First-principles data

monoclinic Bi2InTeSe3Cl in Cm was studied in r2SCAN meta-GGA (remark: doubtful), where its hole mass (harmonic mean over directions) equals 0.492 m_e.
Within DFT-LDA, rhombohedral Al4PAs2Sb in R3m is found to have a hole mass (harmonic mean over directions) of 0.259 m_e.
tetragonal ZrTiPt2Si2 in P-4m2 was studied in MS1, where its hole mass (harmonic mean over directions) equals 0.593 m_e.
Within rev-vdW-DF2, trigonal Hf2Sn2PtS10 in P-3m1 is found to have a hole mass (harmonic mean over directions) of 1.580 m_e.
Within r2SCAN+D3(BJ)-ATM, monoclinic Na6AsPS8 in Pm (remark: doubtful) is found to have a hole mass (harmonic mean over directions) of 4.836 m_e.
Within r2SCAN meta-GGA, rhombohedral Hf2PtNiGe2 in R3m is found to have a hole mass (harmonic mean over directions) of 0.505 m_e.
rhombohedral Ti2Si3C5 in R3m was studied in GGA-PBEsol, where its hole mass (harmonic mean over directions) equals 0.759 m_e, its shear modulus (Hill average) equals 86.48 GPa, its Young's modulus (Hill average) equals 226.4 GPa, its elastic constant C11 equals 372.0 GPa and its elastic constant C12 equals 111.8 GPa.
Within r2SCAN meta-GGA, CsK3Ag2Sb2 in Pm (remark: doubtful) is found to have a hole mass (harmonic mean over directions) of 2.775 m_e.
rhombohedral LiThNSe in R-3m was studied in MGGAC, where its hole mass (harmonic mean over directions) equals 1.058 m_e.
Within r2SCAN meta-GGA, monoclinic Ca6Se5 in C2/m (remark: doubtful) is found to have a hole mass (harmonic mean over directions) of 1.730 m_e.
monoclinic In2Br4ICl in Cm was studied in rVV10 (remark: doubtful), where its hole mass (harmonic mean over directions) equals 2.362 m_e.
trigonal GeSn3S7Se in P3m1 was studied in mTASK, where its hole mass (harmonic mean over directions) equals 0.539 m_e.
rhombohedral Sr3In4O9 in R32 was studied in PBEsol+D3 (remark: doubtful), where its hole mass (harmonic mean over directions) equals 1.984 m_e.
Within MS1, orthorhombic LuAlTa2O8 in Imm2 is found to have a hole mass (harmonic mean over directions) of 2.677 m_e.
Pb2ZnO2I2 in C2/m was studied in DFT-LDA, where its hole mass (harmonic mean over directions) equals 0.818 m_e, its shear modulus (Hill average) equals 21.56 GPa, its Young's modulus (Hill average) equals 55.19 GPa and its Poisson's ratio (Hill average) equals 0.280.
triclinic Sc2BiSb5S12 in P1 was studied in DFT-LDA (remark: doubtful), where its hole mass (harmonic mean over directions) equals 0.592 m_e.
rhombohedral Cd3Al2Te6 in R3 was studied in r2SCAN meta-GGA, where its hole mass (harmonic mean over directions) equals 0.543 m_e.
Within DFT-LDA, SrAl2Te4 in P4/nbm is found to have a hole mass (harmonic mean over directions) of 0.280 m_e.
Within N12, hexagonal KInO2 in P63/mmc (remark: doubtful) is found to have a hole mass (harmonic mean over directions) of 1.856 m_e.
NaLiZnSnSe4 in Pc was studied in r2SCAN meta-GGA, where its hole mass (harmonic mean over directions) equals 0.595 m_e.
Within MVS, tetragonal KBaSb in P4/nmm (remark: doubtful) is found to have a hole mass (harmonic mean over directions) of 1.232 m_e.
Within GGA-PBEsol, tetragonal K2Ca2PAs in P4mm is found to have a hole mass (harmonic mean over directions) of 1.155 m_e, a shear modulus (Hill average) of 11.41 GPa, a Young's modulus (Hill average) of 29.63 GPa, an elastic constant C11 of 50.24 GPa and an elastic constant C12 of 3.64 GPa.
RbLi2F3 in Immm was studied in GGA-PBEsol (remark: doubtful), where its hole mass (harmonic mean over directions) equals 2.205 m_e.
trigonal Mg2In2Se5 in P-3m1 was studied in r2SCAN+D3(BJ), where its hole mass (harmonic mean over directions) equals 0.637 m_e.